Compound & Method & Remark & Closest Mo separation at the energetically most favourable adsorption site [angstrom] & Elevation above the unadsorbed surface's outermost atom at the energetically lowest site [angstrom] & net Bader charge at the lowest-energy adsorption site [e] & Magnitude of the adatom's Hirshfeld magnetic moment (spin only) at the lowest-energy site [Bohr magnetons] \\
\hline
single Cu adatom on the Mo_0.75Pb_0.25 top layer of Mo(110) & r2SCAN+rVV10 & the added element's arrangement is assumed & 2.56 & 1.02 & -0.26 & 0.00 \\